Computed values

crystal  case  method  remark  result
ligand loss from Al(N(CH₃)₂)2Cl* to give Al(N(CH₃)₂)Cl* and N(CH₃)₂* on aluminum/nickel-terminated NiAl(110)  -  optB88-vdW//rev-vdW-DF2  the same calculation in rev-vdW-DF2 missed its lab check; close to its periodic image, so may depend on the cell's size  forward barrier Ea,fwd, referenced to the adsorbed reactant 0.81 eV; Ea,app (from the gas-phase reactant) -1.97 eV
gaseous MoF2Cl3⁻  triplet, anion of: trichlorodifluoromolybdenum  ωB97X-D3(BJ)  -  charge on the Mo atom from Hirshfeld population analysis (HPA) 0.63 e; partial charge per F atom (Hirshfeld) -0.27 e; lowest Cl Hirshfeld atomic charge -0.41 e; maximum Hirshfeld partial charge among the Cl atoms -0.26 e; Hirshfeld spin population on the Mo atom 1.64; spin population (Hirshfeld) of each fluorine atom 0.06
the Σ67 (337)[1-10] symmetric tilt grain boundary in diamond-cubic Si  -  PBEsol  from thin grains and few k-points, so it can be tenths of an eV off; a lower structure may exist; may depend on the cell's size  EHO − E_VBM(bulk) -0.16 eV; lowest unoccupied state energy referenced to the bulk conduction-band minimum 0.04 eV
monoclinic hafnium dioxide  point defect Cd_Hf, spin state with total moment 0 μB for defect charge 0 and 1 μB for defect charge -1  DD-r²SCAN  a lower electronic state was found; one charge is never the lowest (negative U); from an extrapolated curve; such values missed their lab check  relaxation energy in charge state -1, from the equilibrium geometry of charge state 0 4.44 eV
CO on Si₀.₅Ge₀.₅(100) with Si–OH and Ge–H on every dimer, arranged on alternate sides of the row  coverage 0.82 per nm², reacted: its C on 1 Ge and 1 Si, inserted into a surface bond, and in the surface 1 Ge-Si bond opened  HSE06-D3//r²SCAN+rVV10  not checked against measurements; one random arrangement of the alloy; other products may be lower  reactive adsorption energy E_ads vs. gas-phase adsorbate (more negative = stronger binding) -0.36 eV
hydroxylated anatase TiO₂(001) surface (4.7 terminal OH/nm²)  C atom (in C5H16NSi, which has no bond to the surface; bonded to 3 H and Si; C-Si 1.85 Å; one of 2 alike) of reacted SiMe3(NMe2) (turned into C5H16NSi (with H from the slab, with no bond to the surface)), coverage 0.78 × 10¹⁴ cm⁻²  r²SCAN+rVV10  the real surface's full reconstruction is left out; other products may be lower  internuclear distance of the carbon-hydrogen bond 1.09 Å; Δz above the uppermost heavy atom of the adsorbate-free surface 2.2 Å
hydrogen-free a-SiOC containing 9 at.% carbon (Si₄₂C₁₀O₆₄ cell)  reaction Si-C + H2 → Si-H + H-C of one molecule with one Si-C bond, single typical site, bond length 1.89 Å, target Si coordination: 3 O and 1 C, leaving C coordination: 4 Si, angles to the bond at C: 107°, 114°, 117°  r²SCAN+rVV10  the glass is a bond-switching model; other bonds change too  zero-point energy correction to the transition-state energy relative to the free gas and the empty glass 0.13 eV
(2×1)-O/W(110) with 1/2 ML of O at 3-fold sites  inhibitor layer of (dimethylamino)trimethylsilane (bound by SiMe3(NMe2) → SiC3H9* + C2H6N*), A = 1.70 nm², θ = 0.6 molecules nm⁻²  r²SCAN+rVV10  sensitive to the site  mean Si–O bond distance between adsorbate and surface 1.73 Å; mean Bader charge of the largest adsorbed fragment of a molecule 0.85 e; dipole moment change per cell with respect to the uninhibited surface (positive end outward = positive) 0.87 e Å